Calculated properties

Within DD-r2SCAN, a missing carbon atom in zinc-blende SiC (M$_{tot}$ = 1 μ_B at q = +1, M$_{tot}$ = 0 μ_B at q = 0) (remark: a lower electronic state was found; such values missed their lab check) is found to have an emission width at 0 K (hole capture at charge 0) of 0.44 eV.
Within HISS, a complex of a substitutional indium impurity and a substitutional indium impurity in Ge-I (M$_{tot}$ = 1 μ_B at q = -1, M$_{tot}$ = 0 μ_B at q = -2) (remark: the pair isn't bound at some charges; such values missed their lab check) is found to have an emission width at 0 K (hole capture at charge -2) of 0.12 eV.
A complex of an iron substitutional on gallium and the nitrogen self-interstitial in wurtzite GaN (spin magnetic moments of 3 and 4 μB in charge states +1 and 0, respectively, metastable in charge state +1) was studied in HSE06 (remark: may be a broken-symmetry spin state; such values missed their lab check), where its emission width at 0 K (electron capture at charge +1) equals 0.44 eV and its emission width at 0 K (hole capture at charge 0) equals 0.44 eV.
Within HSE06, a complex of a phosphorus substitutional on silicon and a phosphorus substitutional on silicon in beta-Si$_3$N$_4$ (P6$_3$/m) (M$_{tot}$ = 0 μ_B at q = +2, M$_{tot}$ = 1 μ_B at q = +1) (remark: one charge is never the lowest (negative U); the pair isn't bound at some charges; such values missed their lab check) is found to have an emission width at 0 K (electron capture at charge +2) of 0.43 eV and an emission width at 0 K (hole capture at charge +1) of 0.77 eV.